1. *RhCl3 → *RhCl2 + *Cl on NH*-precovered Rh(111), 7.9 NH* nm⁻², simulation cell of 1.01 nm² in the surface plane: harmonic transition-state theory on RPBE//rev-vdW-DF2 (remark: the layer rearranges into a higher form than its reference, and a lower one may exist; may be too fast, as any rise to the separated fragments isn't counted) log10 kf(200 °C) in s⁻¹ 8.6, log10 kf(300 °C) in s⁻¹ 9.4, log10 kf(400 °C) in s⁻¹ 10.0, log10 of the probability of reaction per impinging gas molecule at 300 °C, provided the layer does not block it 0.0
2. the reaction HCOOH* → CHOH* + O* on Ir(211) precovered with 12.8 F per nm², 1.09 nm² cell: harmonic transition-state theory on r²SCAN+rVV10//rev-vdW-DF2 (remark: the same calculation in rev-vdW-DF2 missed its lab check on clean surfaces' barriers; the layer rearranges into a higher form than its reference, and a lower one may exist; the barrier may be too low, as DFT didn't follow the whole path) log10 kf(200 °C) in s⁻¹ -11.9, log10 kf(300 °C) in s⁻¹ -7.7, log10 kf(400 °C) in s⁻¹ -4.7, log10 of the reverse reaction rate per site in s⁻¹ at unit coverages and 300 °C -0.2, log10 of the probability of reaction per impinging gas molecule at 300 °C, provided the layer does not block it -13.4
3. reaction Ru(C2H5)Cp(CO)2* → Ru(C2H5)(CO)2* + (Cp)* on Ru(10-15) precovered with 4.1 C2H5 per nm², simulation cell of 1.69 nm² in the surface plane: harmonic transition-state theory on r²SCAN+rVV10//rev-vdW-DF2 (remark: the same calculation in rev-vdW-DF2 missed its lab check on clean surfaces' barriers; the barrier may be far too high, as the path may not begin at the reactant's lowest pose; the saddle has no imaginary mode on a rigid slab; DFT didn't follow the whole path; may be too fast, as any rise to the separated fragments isn't counted) log10 kf(200 °C) in s⁻¹ 0.9, log10 kf(300 °C) in s⁻¹ 3.2, log10 kf(400 °C) in s⁻¹ 4.7
4. Mo(CH3C(O)CHC(CH2)O)(acac)(ads) → Mo(acac)(ads) + CH3C(O)CHC(CH2)O(ads) on Mo(111), acac: acetylacetonate: harmonic transition-state theory on optB88-vdW//rev-vdW-DF2 (remark: the same calculation in rev-vdW-DF2 missed its lab check on barriers; close to its periodic image, so may depend on the cell's size; the barrier may be far too high, as the path may not begin at the reactant's lowest pose) log10 kf(200 °C) in s⁻¹ 6.9, log10 kf(300 °C) in s⁻¹ 8.0, log10 kf(400 °C) in s⁻¹ 8.8, log10 of the reverse reaction rate per site in s⁻¹ at unit coverages and 300 °C 5.4